Q: What does r2SCAN+rVV10 give for Y2BaO4 [Pnma]?
A: The total magnetic moment per atom is 0.00 μB per atom.

Q: What does r2SCAN+U give for Ti16Fe12CuCa3O48 [P1] (remark: the magnetic order is undecided)?
A: The total magnetic moment per atom is 0.09 μB per atom.

Task: estimate the r2SCAN+rVV10 result for CaCsBr3 [Pnma].
Answer: total magnetic moment per atom 0.00 μB per atom

Task: estimate the DFT-r2SCAN result for Ge-I.
Answer: total magnetic moment per atom 0.00 μB per atom